[HSE06] AgGeBi [P3m1], in the unit cell of AuGeBi: D(E) averaged from about 0.2 eV below to about 0.2 eV above EF = 0.346 states/eV per atom, mean Fermi velocity ⟨vF⟩ = 9.224 10⁵ m/s
[r2SCAN] Ta₃CN₂ [P6̄2m]: D(E) averaged from about 0.2 eV below to about 0.2 eV above EF = 0.459 states/eV per atom, isotropically averaged Drude plasma energy = 4.170 eV, unscreened plasma energy in the basal plane = 4.691 eV, c-axis unscreened plasma energy = 2.856 eV, direction-averaged resistivity scaling figure of merit (ρ0λ) = 11.86 10⁻¹⁶ Ω m², ρλ perpendicular to the c-axis = 9.469 10⁻¹⁶ Ω m²